DFT results

Task: estimate the PW91 result for clinopyroxene MgGeO3 (C2/c) (remark: doubtful: it includes the strain energy of another functional's geometry).
Answer: enthalpy of formation -2.09 eV per atom
As measured, MgGeO3 (phase not stated) has a formation enthalpy of -1208.3 kJ/mol (298 K).

Q: What does PBE give for Ga₂NP (P3m1) (remark: doubtful: it includes the strain energy of another functional's geometry)?
A: The enthalpy of formation is -0.13 eV per atom.

Q: What does SevenNet-0 (machine-learned potential) give for Sr₄Hf₃ZrO₁₂ (P4/m)?
A: The enthalpy of formation is -3.39 eV per atom.

Task: estimate the PBE+D3(BJ) result for CdHg₃I₈ (Pmm2).
Answer: enthalpy of formation -0.63 eV per atom